Calculated properties

Compound	Space group	Theory	Single-crystal elastic constant C33 [GPa]	Single-crystal elastic constant C44 [GPa]	ν (Hill average)	Harmonic average of the effective mass of holes over crystal directions [mₑ]
Hf2PtS3Se3	P3m1	rVV10	42.49	14.23	0.232	0.265